Q: What does DFT-PBEsol give for Al4AgBaSi2 in R-3m?
A: The bulk modulus is 68 GPa.